When a surface N atom (bonded to 2 Si, and to Ni of the adsorbate; 1.5 Å below the adsorbate-free surface's top heavy atom) beside the adsorbed product of the step N-H* + NiCp2 → N-Ni(C5H5)* + CpH on β-Si₃N₄(0001) surface with 6.0 NH₂ and 6.0 NH groups per nm² (surface coverage 0.67 nm⁻²) is calculated with r2SCAN ΔSCF on r2SCAN+rVV10 geometries (remark: its lab check passed, but had no case like this; the product may have lower forms), the N 1s core ionization energy (relative to the vacuum level of the surface with no adsorbate, calibrated using one experimental peak) is 399.47 eV, the binding energy offset of the nitrogen 1s photoemission peak from the substrate's own peak is -0.95 eV, the initial-state contribution to the N 1s core-level shift relative to the substrate peak is -0.63 eV and the ΔBE_final(N 1s) vs. substrate peak is -0.32 eV.
We ran PBEsol ΔSCF on r2SCAN+rVV10 geometries on an N atom (in C6H19N3OTa; bonded to 2 C and Ta; accepting an H bond from O; one of 2 alike) of the adsorbed product of the step O-Ta(NMe2)4* + H2O → O-Ta(NMe2)3(OH)* + HNMe2 (earlier: Ta(NMe2)5 binds at O-H and loses NMe2 as HNMe2) on monoclinic HfO₂(-111) hydroxylated to 2.3 bridged and 2.3 terminal OH groups/nm² (surface coverage 0.76 nm⁻²) (remark: its lab check passed, but had no case like this; the product may have lower forms) and found that its N 1s core ionization energy (relative to the vacuum level of the surface with no adsorbate, calibrated using one experimental peak) is 403.26 eV.
We ran r2SCAN ΔSCF on r2SCAN+rVV10 geometries on an N atom (in a molecule with no bond to the surface; bonded to 2 C and Zr; one of 4 alike) of intact adsorbed Zr(NMe2)4 on silylated SiO₂ (α-cristobalite, (101) face) with 2.4 –OSi(CH₃)₃ and 2.4 residual OH per nm² (surface coverage 0.61 nm⁻²) (remark: its lab check passed, but had no case like this; one of several forms of this termination) and found that its N 1s core ionization energy (relative to the vacuum level of the surface with no adsorbate, calibrated using one experimental peak) is 402.03 eV.
We ran HSE06 ΔSCF on r2SCAN+rVV10 geometries on an N atom (bonded to 2 C and Zr; one of 2 alike) of intact adsorbed Zr(NEtMe)4 on hydroxylated (-111) surface of monoclinic ZrO₂ with 4.5 bridging OH groups per nm² (surface coverage 0.75 nm⁻²) (remark: its lab check passed, but had no case like this; a bond of the surface opens) and found that its N 1s core ionization energy (relative to the vacuum level of the surface with no adsorbate, calibrated using one experimental peak) is 402.15 eV.
We ran HSE06 ΔSCF on r2SCAN+rVV10 geometries on an N atom (in C7H19N2Sn; bonded to 2 C and Sn, and to Zn of the surface; one of 2 alike) of the adsorbed product of the step O-H* + Sn(iPr)(NMe2)3 → O-Sn(iPr)(NMe2)2* + HNMe2 on hydroxylated wurtzite ZnO(0001), with 5.6 bridging OH per nm² (coverage 0.92 per nm²) (remark: its lab check passed, but had no case like this; the slab has an unscreened polarization field; the slab's own field lowers the top's lines by roughly 0.2 eV against the substrate's; the product may have lower forms) and found that its N 1s core ionization energy (relative to the vacuum level of the surface with no adsorbate, calibrated using one experimental peak) is 401.45 eV.
We ran PBEsol ΔSCF on r2SCAN+rVV10 geometries on an N atom (in a molecule with no bond to the surface; bonded to 2 C) of intact adsorbed 1,2,4-triazole on Si(100)-2×1 surface saturated with H–Si–Si–OH dimers, all oriented the same way within a row (surface coverage 0.85 nm⁻²) (remark: the surface is metastable, as it has a lower form) and found that its N 1s core ionization energy (relative to the vacuum level of the surface with no adsorbate, calibrated using one experimental peak) is 403.82 eV.
When a surface N atom (bonded to 2 H and Al, and to Ga of the adsorbate; donating 2 H bonds to N; 0.1 Å above the adsorbate-free surface's top heavy atom) beside intact adsorbed GaMe3 on AlN(10-10) with one NH₂ on each surface Al atom and one H on each surface N atom (surface coverage 1.08 nm⁻²) is calculated with PBEsol ΔSCF on r2SCAN+rVV10 geometries (remark: its lab check passed, but had no case like this), the N 1s core ionization energy (relative to the vacuum level of the surface with no adsorbate, calibrated using one experimental peak) is 402.49 eV and the binding energy offset of the nitrogen 1s photoemission peak from the substrate's own peak is 1.55 eV.